DFT results

Task: estimate the B3LYP-D4/C-PCM result for the TiO2 cluster model Ti(OH)3-OTi(OH)3 in the intermediate state of its Ti–O bond-breaking reaction with F⁻ in water (2 further explicit waters, etchant at 1 mol/L, a path on which the metal first binds the new group; at this point: with the bond whole and a new group other than water on the metal).
Answer: internuclear distance of the scissile Ti–O bond to the leaving group 1.776 angstrom, new Ti–F bond length 1.852 angstrom and angle of the new bond relative to the bond to the leaving group 100 deg

Q: What does B3LYP-D4/C-PCM give for the 1st intermediate of aq. Ti-O cleavage by HF (Ti(OH)3-OTi(OH)3, cluster model for TiO2) (no further explicit waters, etchant at 1 mol/L, a path on which the metal first binds the new group; at this point: with the bond whole and a new group other than water on the metal)?
A: The internuclear distance of the scissile Ti–O bond to the leaving group is 1.842 angstrom, the new Ti–F bond length is 1.823 angstrom and the angle of the new bond relative to the bond to the leaving group is 97 deg.

Task: estimate the B3LYP-D4/C-PCM result for the TS1 structure for attack of H3PO4 on Ti(OH)3-OTi(OH)3 (a molecular model of TiO2) leading to Ti–O cleavage in water (4 further explicit waters, etchant at 1 mol/L, a path on which the metal first binds the new group; at this point: Ti-O forms).
Answer: internuclear distance of the scissile Ti–O bond to the leaving group 1.920 angstrom, imaginary frequency magnitude 205 1/cm, bond-forming Ti–O distance 2.487 angstrom and angle between the incoming and leaving groups at the reaction center 79 deg